InGaZnO4 quenched into the amorphous state at 3 K ps⁻¹, O atom (bonded to 1 Ga and 3 Zn; to 1 In, 1 Ga and 2 Zn without the defect; 2.13 Å from the defect) at interstitial H (charge -1; as a hydroxyl; nearest metals Zn at 2.3 Å, Zn at 2.5 Å, In at 2.6 Å, In at 2.6 Å and Ga at 3.0 Å)
functional: r2SCAN
remark: such values missed their lab check; a learned potential made the glass; it may ionize in a larger cell; metals trap two of the electrons, and in HSE06 such forms are almost never as stable as charge +1
quadrupole coupling C_Q of ¹⁷O: 1.63 MHz
field-gradient asymmetry η: 0.76